Simulation summary

a shorted capacitor of polar (Pca21) Hf0.5Zr0.5O2 (001) between Mo(110) electrodes, 8 cation planes thick, ordered alloy, bcc Mo strained to fit the film, abrupt single-domain model, polarization counted from cubic fluorite, with 1/2 O removed and 1/2 F added for each outermost cation at its top interface, polarized away from the top interface; RPBE on r2SCAN+rVV10 geometries (remark: not checked against measurements; includes any change in the interface's reconstruction); energy change from the stoichiometric interface (relative to O2 and F2 at 0 K, uncorrected) 0.33 eV per O replaced
shorted FeCAP made of (111)-oriented Pca21 Hf0.5Zr0.5O2 and Ru(0001) electrodes, 6 cation planes thick, ordered alloy, hcp Ru strained to fit the film, abrupt single-domain model, polarization counted from cubic fluorite, with 1/2 O removed and 1/2 N added for each outermost cation at its top interface, polarized toward the top interface; r2SCAN+rVV10 (remark: not checked against measurements; includes any change in the interface's reconstruction); energy change from the stoichiometric interface (relative to O2 and N2 at 0 K, uncorrected) 2.02 eV per O replaced
shorted FeCAP made of (001)-oriented Pca21 Hf0.5Zr0.5O2 and W(110) electrodes, 8 cation planes thick, ordered alloy, bcc W strained to fit the film, abrupt single-domain model, polarization counted from cubic fluorite, with 1/2 O removed and 1/2 N added for each outermost cation at its top interface, polarized toward the top interface; PBEsol on r2SCAN+rVV10 geometries (remark: not checked against measurements; includes any change in the interface's reconstruction); energy change from the stoichiometric interface (relative to O2 and N2 at 0 K, uncorrected) 1.90 eV per O replaced